r²SCAN+U run on monoclinic iron(III) oxyhydroxide (FeO(OH)) in P21/c finished: net magnetization = 0.0 Bohr magnetons per atom
GGA-PBE run on rhombohedral YUAs2 in R-3m finished: net magnetization = 0.0 Bohr magnetons per atom
r²SCAN run on tetragonal MnInOsO6 in P-421m finished: net magnetization = 0.0 Bohr magnetons per atom
r²SCAN+rVV10 run on triclinic TaNbMoSe6 in P1 (remark: the magnetic order is undecided) finished: net magnetization = 0.1 Bohr magnetons per atom
r²SCAN+rVV10 run on tetragonal FeZnGe in P4/nmm finished: net magnetization = 0.8 Bohr magnetons per atom
r²SCAN run on hexagonal SrPd5 in P6/mmm finished: net magnetization = 0.0 Bohr magnetons per atom
r²SCAN+rVV10 run on tetragonal Li2CaC3 in I4/mmm finished: net magnetization = 0.0 Bohr magnetons per atom
r²SCAN run on Li2SrO2 in P-3m1 finished: net magnetization = 0.0 Bohr magnetons per atom
optB86b-vdW run on MgCO3 in R32 finished: net magnetization = 0.0 Bohr magnetons per atom
PBE+D3 run on triclinic (C3NSCl3)2(Cl2) in P-1 finished: net magnetization = 0.0 Bohr magnetons per atom
r²SCAN+U run on tetragonal Fe2PoO5 in P4/mmm finished: net magnetization = 0.0 Bohr magnetons per atom
GGA-PBE run on hexagonal SrRh6As4 in P-6m2 finished: net magnetization = 0.0 Bohr magnetons per atom
r²SCAN run on hexagonal ThIr2C in P6222 finished: net magnetization = 0.0 Bohr magnetons per atom
r²SCAN run on BaThAt6 in P21 finished: net magnetization = 0.0 Bohr magnetons per atom
r²SCANh run on delta-lithium aluminium oxide finished: net magnetization = 0.0 Bohr magnetons per atom
r²SCAN run on monoclinic Sr2FeN2 in C2/m finished: net magnetization = 0.0 Bohr magnetons per atom
GGA-PBE run on tetragonal magnesium telluride (MgTe) in P42/mnm finished: net magnetization = 0.0 Bohr magnetons per atom
r²SCAN run on HfRhAl in Pnma finished: net magnetization = 0.0 Bohr magnetons per atom
r²SCAN run on cubic Fe11Co3Rh2 in Pm-3m finished: net magnetization = 2.4 Bohr magnetons per atom
r²SCAN+rVV10 run on monoclinic Na2CdS2 in P21/c finished: net magnetization = 0.0 Bohr magnetons per atom
r²SCAN run on tetragonal Cs5CoCl6F2 in P4/mmm finished: net magnetization = 0.0 Bohr magnetons per atom
GGA-PBEsol run on LaPdSnGe2 in P4mm finished: net magnetization = 0.0 Bohr magnetons per atom
r²SCAN+rVV10 run on orthorhombic Si2O3(OH)2 in Ccc2 finished: net magnetization = 0.0 Bohr magnetons per atom
r²SCAN run on orthorhombic LuPaIr2 in Pmmn finished: net magnetization = 0.0 Bohr magnetons per atom